Computed values

Formula, System, Functional, Remark, Standard-state Gibbs free energy change (25 °C) [kJ mol⁻¹]
"the aqueous conversion of [In(C6H4NO2)(H2O)4]²⁺ (octahedral, singlet, ligand bound by 1 carboxyl O and 1 ring N) to [In(C6H4NO2)(H2O)5]²⁺ (capped octahedral, singlet, ligand bound by 1 carboxyl O and 1 ring N)", "balanced by liquid water; ligand, in any protonation state: picolinate", ωB97M-V/SMD//B3LYP-D4 with 12 explicit outer waters and a learned potential's vibrations, not checked against measurements; unsure by about 10 kJ/mol, 16.0
"the aqueous conversion of [MoO2(C3H3O4)(OH)(H2O)] (distorted octahedral, singlet, ligand bound by 2 carboxyl O, protonated at carboxyl O) to [MoO2(C3H3O4)(OH)(H2O)] (octahedral, singlet, ligand bound by 2 carboxyl O, protonated at carboxyl O)", "ligand, in any protonation state: malonate", ωB97M-V/SMD//B3LYP-D4 with no outer waters, not checked against measurements, 1.6
"aqueous conversion of [Ni(C6H4O2)2(H2O)2]²⁻ (octahedral, triplet, ligand bound by 4 phenolic O) to [Ni(C6H4O2)2]²⁻ (square planar, singlet, ligand bound by 4 phenolic O)", "balanced by liquid water; ligand, in any protonation state: catecholate", PBE0-D3(BJ)/SMD//B3LYP-D4 with no outer waters, not checked against measurements, 7.3
"aqueous conversion of [Cu(NH3)(H2O)2]⁺ (distorted T-shaped, singlet) to [Cu(NH3)(H2O)3]⁺ (tetrahedral, singlet)", stoichiometry completed with H₂O(l), ωB97M-V/SMD//B3LYP-D4 with no outer waters, not checked against measurements, 10.7
"aqueous conversion of [Hf(SO3)(OH)2(H2O)3] (pentagonal bipyramidal, singlet, ligand bound by 2 O) to [Hf(HSO3)(OH)3(H2O)2] (octahedral, singlet, ligand bound by 1 O, protonated at O)", "balanced by liquid water; ligand, in any protonation state: sulfite", PBE0-D3(BJ)/SMD//B3LYP-D4 with no outer waters, not checked against measurements, -8.9
"aqueous conversion of [MoO2(C4H3O6)(OH)(H2O)]²⁻ (distorted octahedral, singlet, ligand bound by 1 alcohol O and 1 carboxyl O, protonated at alcohol O) to [MoO2(C4H3O6)(OH)]²⁻ (octahedral, singlet, ligand bound by 1 alcohol O, 1 alcohol OH and 1 carboxyl O, protonated at coordinated alcohol O)", "balanced by liquid water; ligand, in any protonation state: L-tartrate", ωB97M-V/SMD//B3LYP-D4 with no outer waters, not checked against measurements, 1.1
"aqueous conversion of [Hf(C6H6O7)(H2O)5]²⁺ (dodecahedral, singlet, ligand bound by 1 alcohol OH and 2 carboxyl O, protonated at carboxyl O and coordinated alcohol O) to [Hf(C6H6O7)(H2O)5]²⁺ (square antiprismatic, singlet, ligand bound by 1 alcohol O and 2 carboxyl O, protonated at carboxyl O ×2)", "ligand, in any protonation state: citrate", r2SCAN-D4/SMD//B3LYP-D4 with no outer waters, not checked against measurements, -5.7
"aqueous conversion of [Ti(NO2)(OH)3(H2O)] (distorted octahedral, singlet, ligand bound by 2 O) to [Ti(NO2)(OH)3(H2O)2] (octahedral, singlet, ligand bound by 1 O)", "balanced by liquid water; ligand, in any protonation state: nitrite", LC-ωPBE-D3(BJ)/SMD//B3LYP-D4 with no outer waters, not checked against measurements, 16.9
"aqueous conversion of [Bi(H2O2)(OH)(H2O)4]²⁺ (distorted pentagonal pyramidal, singlet, ligand bound by 1 OH, protonated at O and coordinated O) to [Bi(HO2)(H2O)7]²⁺ (dodecahedral, singlet, ligand bound by 1 O, protonated at O)", "balanced by liquid water; ligand, in any protonation state: peroxide", LC-ωPBE-D3(BJ)/SMD//B3LYP-D4 with no outer waters, not checked against measurements, 15.8
"the aqueous conversion of [GeCl4(OH)(H2O)]⁻ (octahedral, singlet) to [GeCl4(OH)]⁻ (trigonal bipyramidal, singlet)", balanced by liquid water, PBE0-D3(BJ)/SMD//B3LYP-D4 with no outer waters, not checked against measurements, -27.0
"aqueous conversion of [Sr(C2H3O2)(H2O)8]⁺ (capped square antiprismatic, singlet, ligand bound by 1 carboxyl O) to [Sr(C2H3O2)(H2O)6]⁺ (dodecahedral, singlet, ligand bound by 2 carboxyl O)", "balanced by liquid water; ligand, in any protonation state: acetate", r2SCAN-D4/SMD//B3LYP-D4 with no outer waters, not checked against measurements, -5.3
"aqueous conversion of [Zn(C2H7O7P2)(H2O)4]⁺ (octahedral, singlet, ligand bound by 2 phosphoryl O, protonated at alcohol O and phosphoryl O ×3) to [Zn(C2H7O7P2)(H2O)4]⁺ (octahedral, singlet, ligand bound by 1 alcohol OH and 1 phosphoryl O, protonated at coordinated alcohol O and phosphoryl O ×3)", "ligand, in any protonation state: 1-hydroxyethane-1,1-diphosphonate", ωB97M-V/SMD//B3LYP-D4 with no outer waters, not checked against measurements, 0.1
"the aqueous conversion of [TiOF4]²⁻ (square pyramidal, singlet) to [TiF4(OH)2]²⁻ (octahedral, singlet)", balanced by liquid water, ωB97M-V/SMD//B3LYP-D4 with 12 explicit outer waters and a learned potential's vibrations, not checked against measurements; unsure by about 10 kJ/mol, 19.0
"aqueous conversion of [Ru(NO3)2(H2O)4]⁺ (octahedral, doublet, ligand bound by 2 O) to [Ru(NO3)2(H2O)3]⁺ (octahedral, doublet, ligand bound by 3 O)", "balanced by liquid water; ligand, in any protonation state: nitrate", ωB97M-V/SMD//B3LYP-D4 with no outer waters, not checked against measurements, 23.0
"the aqueous conversion of [In(H2P2O7)(H2O)5]⁺ (octahedral, singlet, ligand bound by 1 phosphoryl O, protonated at phosphoryl O ×2) to [In(H2P2O7)(H2O)4]⁺ (octahedral, singlet, ligand bound by 2 phosphoryl O, protonated at phosphoryl O ×2)", "balanced by liquid water; ligand, in any protonation state: pyrophosphate", r2SCAN-D4/SMD//B3LYP-D4 with no outer waters, not checked against measurements, -5.3
"aqueous conversion of [GaCl5]²⁻ (trigonal bipyramidal, singlet) to [GaCl5(H2O)]²⁻ (octahedral, singlet)", stoichiometry completed with H₂O(l), PBE0-D3(BJ)/SMD//B3LYP-D4 with no outer waters, not checked against measurements, 28.6
"aqueous conversion of [Co(C3H4N2)(OH)(H2O)4]²⁺ (octahedral, singlet, ligand bound by 1 ring N, protonated at ring N) to [Co(C3H3N2)(H2O)5]²⁺ (octahedral, quintet, ligand bound by 1 ring N)", "balanced by liquid water; ligand, in any protonation state: pyrazole", LC-ωPBE-D3(BJ)/SMD//B3LYP-D4 with no outer waters, not checked against measurements, 24.5
"aqueous conversion of [Cu(C2H3O2)(H2O)] (linear, singlet, ligand bound by 1 carboxyl O) to [Cu(C2H3O2)(H2O)3] (tetrahedral, singlet, ligand bound by 1 carboxyl O)", "balanced by liquid water; ligand, in any protonation state: acetate", r2SCAN-D4/SMD//B3LYP-D4 with no outer waters, not checked against measurements, 28.2
"aqueous conversion of [In(CH3N5)(OH)2(H2O)3]⁺ (distorted octahedral, singlet, ligand bound by 1 ring N, protonated at ring N) to [In(CH2N5)(OH)(H2O)4]⁺ (octahedral, singlet, ligand bound by 1 ring N)", "balanced by liquid water; ligand, in any protonation state: 5-aminotetrazolate", r2SCAN-D4/SMD//B3LYP-D4 with no outer waters, not checked against measurements, 4.3
"aqueous conversion of [Cu(C4H4O5)(H2O)5] (octahedral, doublet, ligand bound by 1 carboxyl O, protonated at alcohol O) to [Cu(C4H4O5)(H2O)2] (square pyramidal, doublet, ligand bound by 1 alcohol OH and 2 carboxyl O, protonated at coordinated alcohol O)", "balanced by liquid water; ligand, in any protonation state: L-malate", r2SCAN-D4/SMD//B3LYP-D4 with no outer waters, not checked against measurements, -11.0
"aqueous conversion of [GaCl2(OH)(H2O)2] (trigonal bipyramidal, singlet) to [GaCl2(OH)(H2O)3] (octahedral, singlet)", stoichiometry completed with H₂O(l), r2SCAN-D4/SMD//B3LYP-D4 with no outer waters, not checked against measurements, 14.7
"aqueous conversion of [Ta(C3H7NO2)(OH)5] (octahedral, singlet, ligand bound by 1 carboxyl O, protonated at amine N) to [TaO(C3H7NO2)(OH)3(H2O)] (octahedral, singlet, ligand bound by 1 carboxyl O, protonated at amine N)", "balanced by liquid water; ligand, in any protonation state: β-alaninate", PBE0-D3(BJ)/SMD//B3LYP-D4 with no outer waters, not checked against measurements, 2.7
"aqueous conversion of [Ce(C2O4)2(H2O)4]⁻ (dodecahedral, doublet, ligand bound by 4 carboxyl O) to [Ce(C2O4)2(H2O)2]⁻ (trigonal prismatic, doublet, ligand bound by 4 carboxyl O)", "balanced by liquid water; ligand, in any protonation state: oxalate", r2SCAN-D4/SMD//B3LYP-D4 with no outer waters, "not checked against measurements; Ce's f orbital was held fixed, which can move it by several kJ/mol", 9.7
"aqueous conversion of [Zn(C6H5O2)(H2O)4]⁺ (octahedral, singlet, ligand bound by 1 phenolic O and 1 phenolic OH, protonated at coordinated phenolic O) to [Zn(C6H5O2)(H2O)5]⁺ (octahedral, singlet, ligand bound by 1 phenolic O, protonated at phenolic O)", "balanced by liquid water; ligand, in any protonation state: catecholate", ωB97M-V/SMD//B3LYP-D4 with no outer waters, not checked against measurements, 13.5
"aqueous conversion of [Co(C4H4O6)(H2O)3] (octahedral, quartet, ligand bound by 1 alcohol OH and 2 carboxyl O, protonated at alcohol O and coordinated alcohol O) to [Co(C4H4O6)(H2O)5] (octahedral, quartet, ligand bound by 1 carboxyl O, protonated at alcohol O ×2)", "balanced by liquid water; ligand, in any protonation state: L-tartrate", r2SCAN-D4/SMD//B3LYP-D4 with no outer waters, not checked against measurements, 2.1
"aqueous conversion of [Hf(C3H6NO2)(OH)3(H2O)] (distorted octahedral, singlet, ligand bound by 1 amine N and 1 carboxyl O) to [Hf(C3H7NO2)(OH)4] (trigonal bipyramidal, singlet, ligand bound by 1 carboxyl O, protonated at amine N)", "balanced by liquid water; ligand, in any protonation state: β-alaninate", r2SCAN-D4/SMD//B3LYP-D4 with no outer waters, not checked against measurements, 14.1
"aqueous conversion of [Zr(NH2O)(OH)3(H2O)2] (distorted pentagonal bipyramidal, singlet, ligand bound by 1 O on N and 1 amine N) to [Zr(NH2OH)(OH)4] (trigonal bipyramidal, singlet, ligand bound by 1 O on N, protonated at amine N)", "balanced by liquid water; ligand, in any protonation state: hydroxylamine", LC-ωPBE-D3(BJ)/SMD//B3LYP-D4 with no outer waters, not checked against measurements, -3.0
"aqueous conversion of [MoO2(C2H3O3)(OH)(H2O)] (distorted octahedral, singlet, ligand bound by 1 alcohol OH and 1 carboxyl O, protonated at coordinated alcohol O) to [MoO2(C2H3O3)(OH)] (trigonal bipyramidal, singlet, ligand bound by 1 alcohol O and 1 carboxyl O, protonated at carboxyl O)", "balanced by liquid water; ligand, in any protonation state: glycolate", r2SCAN-D4/SMD//B3LYP-D4 with no outer waters, not checked against measurements, -0.4
"aqueous conversion of [Zn(C4H4O4)(H2O)5] (octahedral, singlet, ligand bound by 1 carboxyl O) to [Zn(C4H4O4)(H2O)4] (octahedral, singlet, ligand bound by 2 carboxyl O)", "balanced by liquid water; ligand, in any protonation state: succinate", PBE0-D3(BJ)/SMD//B3LYP-D4 with no outer waters, not checked against measurements, 1.1
"aqueous conversion of [In(C2H5O7P2)(OH)(H2O)3]⁻ (octahedral, singlet, ligand bound by 2 phosphoryl O, protonated at alcohol O and phosphoryl O) to [In(C2H6O7P2)(OH)2(H2O)3]⁻ (pentagonal bipyramidal, singlet, ligand bound by 2 phosphoryl O, protonated at alcohol O and phosphoryl O ×2)", "balanced by liquid water; ligand, in any protonation state: 1-hydroxyethane-1,1-diphosphonate", LC-ωPBE-D3(BJ)/SMD//B3LYP-D4 with no outer waters, not checked against measurements, 42.3
"aqueous conversion of [BaCl(OH)(H2O)7] (distorted tricapped trigonal prismatic, singlet) to [BaCl(OH)(H2O)3] (trigonal bipyramidal, singlet)", stoichiometry completed with H₂O(l), ωB97M-V/SMD//B3LYP-D4 with no outer waters, not checked against measurements, 1.7
"the aqueous conversion of [Zn(C3H5O3)(H2O)5]⁺ (octahedral, singlet, ligand bound by 1 carboxyl O, protonated at alcohol O) to [Zn(C3H5O3)(H2O)4]⁺ (octahedral, singlet, ligand bound by 1 alcohol OH and 1 carboxyl O, protonated at coordinated alcohol O)", "balanced by liquid water; ligand, in any protonation state: L-lactate", r2SCAN-D4/SMD//B3LYP-D4 with no outer waters, not checked against measurements, -3.7